Relaxed structures from a DFT study of RuCp2 adsorbed on bare Nb(110)

They can include metastable forms and reference structures, such as a clean host or a free molecule. Learned potentials proposed many of the starting structures, and made any amorphous part.

A slab (C10H10Nb64Ru), relaxed in r2SCAN+rVV10 with the first 32 atoms held:
85
Lattice="11.4108 0 0 -3.8036 10.7582 0 0 0 28" pbc="T T F"
Nb 0.951 1.345 5
Nb 3.804 1.345 5
Nb 6.656 1.345 5
Nb 9.509 1.345 5
Nb 0 4.034 5
Nb 2.853 4.034 5
Nb 5.705 4.034 5
Nb 8.558 4.034 5
Nb -0.951 6.724 5
Nb 1.902 6.724 5
Nb 4.755 6.724 5
Nb 7.607 6.724 5
Nb -1.902 9.413 5
Nb 0.951 9.413 5
Nb 3.804 9.413 5
Nb 6.656 9.413 5
Nb 0 0 7.329
Nb 2.853 0 7.329
Nb 5.705 0 7.329
Nb 8.558 0 7.329
Nb -0.951 2.689 7.329
Nb 1.902 2.689 7.329
Nb 4.755 2.689 7.329
Nb 7.607 2.689 7.329
Nb -1.902 5.379 7.329
Nb 0.951 5.379 7.329
Nb 3.804 5.379 7.329
Nb 6.656 5.379 7.329
Nb -2.853 8.069 7.329
Nb 0 8.069 7.329
Nb 2.853 8.069 7.329
Nb 5.705 8.069 7.329
Nb 6.666 1.354 9.638
Nb 5.727 4.034 9.649
Nb -1.928 9.426 9.648
Nb 0.963 9.444 9.598
Nb 3.8 9.398 9.626
Nb 6.633 9.385 9.611
Nb 9.511 1.348 9.658
Nb 0.926 1.366 9.685
Nb 3.792 1.356 9.665
Nb -0.004 4.029 9.696
Nb 2.838 4.02 9.695
Nb 8.596 4.047 9.694
Nb -0.937 6.707 9.68
Nb 1.899 6.714 9.673
Nb 4.76 6.705 9.671
Nb 7.63 6.716 9.679
Nb -0.049 8.149 11.823
Nb 4.72 10.721 11.818
Nb 4.81 2.64 11.888
Nb 7.598 2.732 11.861
Nb 3.881 5.281 11.853
Nb 6.7 5.403 11.911
Nb 5.693 8.077 11.891
Nb 8.492 8.11 11.887
Nb -0.899 10.749 11.861
Nb 1.935 10.741 11.875
Nb 7.585 10.737 11.895
Nb 10.4 2.698 12.023
Nb 1.055 5.404 12.037
Nb 2.771 8.039 11.957
Nb 1.86 2.61 12.132
Nb -1.774 5.443 12.157
C 0.227 1.398 13.726
C -0.448 7.048 13.671
C 1.131 7.038 13.654
H -0.845 8.08 13.91
H 0.236 0.268 13.958
H 1.594 7.975 14.041
H 2.448 1.889 14.168
Ru 0.204 4.054 14.17
H 9.475 1.886 14.297
C 10.527 2.137 14.45
C 1.379 2.154 14.358
C 1.435 5.889 14.589
C -0.86 6.015 14.669
H 2.452 5.781 14.95
H -1.856 6.049 15.1
C 0.296 5.654 15.445
C -0.418 2.637 15.714
C 0.997 2.674 15.65
H 1.675 3.013 16.421
H -1.04 2.942 16.543
H 0.321 5.411 16.5

A slab (C10H10Nb64Ru), relaxed in r2SCAN+rVV10 with the first 32 atoms held:
85
Lattice="11.4108 0 0 -3.8036 10.7582 0 0 0 28" pbc="T T F"
Nb 0.951 1.345 5
Nb 3.804 1.345 5
Nb 6.656 1.345 5
Nb 9.509 1.345 5
Nb 0 4.034 5
Nb 2.853 4.034 5
Nb 5.705 4.034 5
Nb 8.558 4.034 5
Nb -0.951 6.724 5
Nb 1.902 6.724 5
Nb 4.755 6.724 5
Nb 7.607 6.724 5
Nb -1.902 9.413 5
Nb 0.951 9.413 5
Nb 3.804 9.413 5
Nb 6.656 9.413 5
Nb 0 0 7.329
Nb 2.853 0 7.329
Nb 5.705 0 7.329
Nb 8.558 0 7.329
Nb -0.951 2.689 7.329
Nb 1.902 2.689 7.329
Nb 4.755 2.689 7.329
Nb 7.607 2.689 7.329
Nb -1.902 5.379 7.329
Nb 0.951 5.379 7.329
Nb 3.804 5.379 7.329
Nb 6.656 5.379 7.329
Nb -2.853 8.069 7.329
Nb 0 8.069 7.329
Nb 2.853 8.069 7.329
Nb 5.705 8.069 7.329
Nb 9.519 1.333 9.628
Nb 6.671 1.383 9.568
Nb -0.004 4.036 9.632
Nb 8.547 4.051 9.622
Nb 7.593 6.733 9.644
Nb 0.961 1.322 9.667
Nb 3.802 1.334 9.662
Nb 5.683 4.048 9.656
Nb 2.858 4.058 9.672
Nb -0.947 6.729 9.659
Nb 1.916 6.725 9.716
Nb 4.74 6.721 9.69
Nb -1.877 9.4 9.706
Nb 0.959 9.39 9.695
Nb 3.804 9.397 9.695
Nb 6.655 9.397 9.651
Nb 5.753 0.106 11.804
Nb 1.852 2.691 11.795
Nb 11.341 0.036 11.885
Nb 4.761 2.713 11.88
Nb 7.623 2.685 11.856
Nb 10.394 2.713 11.869
Nb 0.915 5.33 11.913
Nb 6.71 5.318 11.914
Nb 9.468 5.394 11.86
Nb 5.734 7.99 11.888
Nb 8.525 8.091 11.879
Nb 4.828 10.722 11.888
Nb 3.843 5.346 12.082
Nb -0.015 7.966 12.096
Nb -0.855 10.685 12.074
Nb 2.881 8.107 12.179
C 2.222 9.879 13.833
C 0.847 10.573 13.797
C -0.155 9.462 13.942
Ru 1.991 6.482 14.01
H 4.141 4.334 14.177
H 1.56 3.4 14.272
H 2.998 10.485 14.308
H 4.552 0.655 14.489
C 0.592 8.262 14.49
H -1.056 9.678 14.523
C 2.02 8.573 14.553
C 3.283 4.816 14.68
C 1.942 4.291 14.76
H 0.086 7.757 15.305
H 2.565 8.518 15.491
C 1.242 5.027 15.747
C 3.395 5.855 15.656
H 4.284 6.435 15.851
H 0.204 4.888 16.01
C 2.132 5.982 16.295
H 1.881 6.712 17.051

A slab (C10H10Nb64Ru), relaxed in rev-vdW-DF2 with the first 32 atoms held:
85
Lattice="11.4062 0 0 -3.8021 10.7539 0 0 0 27.9888" pbc="T T F"
Nb 0.951 1.345 4.998
Nb 3.803 1.345 4.998
Nb 6.653 1.345 4.998
Nb 9.505 1.345 4.998
Nb 0 4.032 4.998
Nb 2.852 4.032 4.998
Nb 5.703 4.032 4.998
Nb 8.555 4.032 4.998
Nb -0.951 6.721 4.998
Nb 1.901 6.721 4.998
Nb 4.753 6.721 4.998
Nb 7.604 6.721 4.998
Nb -1.901 9.409 4.998
Nb 0.951 9.409 4.998
Nb 3.803 9.409 4.998
Nb 6.653 9.409 4.998
Nb 0 0 7.326
Nb 2.852 0 7.326
Nb 5.703 0 7.326
Nb 8.555 0 7.326
Nb -0.951 2.688 7.326
Nb 1.901 2.688 7.326
Nb 4.753 2.688 7.326
Nb 7.604 2.688 7.326
Nb -1.901 5.377 7.326
Nb 0.951 5.377 7.326
Nb 3.803 5.377 7.326
Nb 6.653 5.377 7.326
Nb -2.852 8.066 7.326
Nb 0 8.066 7.326
Nb 2.852 8.066 7.326
Nb 5.703 8.066 7.326
Nb 9.515 1.331 9.637
Nb 6.665 1.378 9.579
Nb -0.004 4.034 9.636
Nb 8.543 4.049 9.632
Nb 0.966 1.319 9.672
Nb 3.801 1.332 9.661
Nb 5.68 4.048 9.659
Nb 2.854 4.056 9.668
Nb -0.944 6.726 9.666
Nb 1.912 6.725 9.724
Nb 4.732 6.721 9.698
Nb 7.59 6.732 9.654
Nb -1.873 9.393 9.706
Nb 0.956 9.386 9.694
Nb 3.799 9.393 9.696
Nb 6.654 9.394 9.655
Nb 5.74 0.087 11.818
Nb 1.866 2.686 11.808
Nb 11.352 0.021 11.887
Nb 4.747 2.711 11.87
Nb 7.61 2.681 11.857
Nb 10.401 2.708 11.868
Nb 0.921 5.324 11.919
Nb 6.694 5.327 11.913
Nb 9.471 5.395 11.866
Nb 5.719 7.999 11.896
Nb 8.527 8.088 11.886
Nb 4.815 10.718 11.886
Nb 3.82 5.352 12.068
Nb -0.006 7.973 12.104
Nb -0.86 10.683 12.075
Nb 2.865 8.104 12.191
C 0.827 10.572 13.821
C 2.202 9.88 13.865
Ru 1.974 6.471 14.039
C -0.178 9.46 13.958
H 4.136 4.32 14.222
H 1.55 3.382 14.318
H 2.986 10.487 14.342
H 4.523 0.674 14.505
C 0.565 8.255 14.51
H -1.095 9.674 14.528
C 1.996 8.568 14.581
C 3.277 4.806 14.728
C 1.932 4.28 14.808
H 0.046 7.75 15.328
H 2.542 8.517 15.529
C 3.386 5.862 15.691
C 1.225 5.029 15.788
H 4.281 6.447 15.887
H 0.179 4.891 16.054
C 2.116 5.996 16.329
H 1.861 6.738 17.083

A slab (C10H10Nb64Ru), relaxed in vdW-DF2 with the first 32 atoms held:
85
Lattice="11.7131 0 0 -3.9044 11.0433 0 0 0 28.742" pbc="T T F"
Nb 0.976 1.381 5.133
Nb 3.905 1.381 5.133
Nb 6.832 1.381 5.133
Nb 9.761 1.381 5.133
Nb 0 4.141 5.133
Nb 2.929 4.141 5.133
Nb 5.856 4.141 5.133
Nb 8.785 4.141 5.133
Nb -0.976 6.902 5.133
Nb 1.952 6.902 5.133
Nb 4.881 6.902 5.133
Nb 7.809 6.902 5.133
Nb -1.952 9.662 5.133
Nb 0.976 9.662 5.133
Nb 3.905 9.662 5.133
Nb 6.832 9.662 5.133
Nb 0 0 7.523
Nb 2.929 0 7.523
Nb 5.856 0 7.523
Nb 8.785 0 7.523
Nb -0.976 2.76 7.523
Nb 1.952 2.76 7.523
Nb 4.881 2.76 7.523
Nb 7.809 2.76 7.523
Nb -1.952 5.521 7.523
Nb 0.976 5.521 7.523
Nb 3.905 5.521 7.523
Nb 6.832 5.521 7.523
Nb -2.929 8.283 7.523
Nb 0 8.283 7.523
Nb 2.929 8.283 7.523
Nb 5.856 8.283 7.523
Nb 6.846 1.393 9.845
Nb 0.994 1.36 9.918
Nb 3.916 1.375 9.913
Nb 9.77 1.366 9.887
Nb -0.002 4.133 9.889
Nb 8.789 4.148 9.887
Nb 2.933 4.151 9.932
Nb 5.854 4.155 9.914
Nb -0.964 6.906 9.934
Nb 7.806 6.913 9.9
Nb 6.833 9.652 9.906
Nb 1.96 6.913 9.967
Nb 4.871 6.906 9.95
Nb 3.887 9.647 9.959
Nb -1.928 9.66 9.965
Nb 0.978 9.652 9.994
Nb 11.654 0.036 12.182
Nb 5.878 0.089 12.209
Nb 1.946 2.711 12.15
Nb 7.85 2.711 12.168
Nb 4.913 2.781 12.171
Nb 10.704 2.788 12.185
Nb 0.967 5.484 12.203
Nb 6.935 5.468 12.216
Nb 9.729 5.55 12.18
Nb 5.869 8.226 12.202
Nb 8.742 8.315 12.173
Nb 4.931 10.998 12.178
Nb 2.959 0.017 12.333
Nb 4.024 5.485 12.322
Nb -0.051 8.194 12.478
Nb 2.898 8.269 12.479
Ru 2.27 6.373 14.236
C 0.752 10.811 14.229
C 2.016 9.941 14.284
C -0.393 9.876 14.461
H 4.672 0.674 14.834
C 0.109 8.587 14.823
C 1.585 8.578 14.788
H -1.358 10.216 14.833
H 2.85 10.371 14.834
H 2.062 3.257 14.919
H 4.486 4.441 15.174
C 2.259 4.194 15.42
H -0.468 7.848 15.363
C 3.548 4.833 15.539
H 2.083 8.306 15.712
C 1.33 4.923 16.209
H 0.28 4.702 16.316
C 3.399 5.939 16.436
H 4.186 6.606 16.75
C 2.034 5.991 16.832
H 1.594 6.735 17.48
